Pd3CuO6 (R3), neutral Cu vacancy, 40-atom cell, from the pure elements
functional: LDA
remark: doubtful: it includes the strain energy of another functional's geometry
energy of formation: 1.87 eV